DFT results

YRhZn4 in F-43m by DFT-PBEsol → volume 15 Å³ per atom
hcp Hf in P63/mmc by LAK (remark: doubtful: it includes the strain energy of another functional's geometry) → energy relative to the R-3m structure -37.35 meV/atom
AuSc2 in I4/mmm, tetragonal by PET-OMat-S (machine-learned potential) → lowest optical phonon at the zone centre (negative if imaginary) 109.2 cm⁻¹
Al2Ba2Se9SnSr in P-3m1, trigonal by rSCAN → density of states within about 0.4 eV of the Fermi level 0.544 states/eV per atom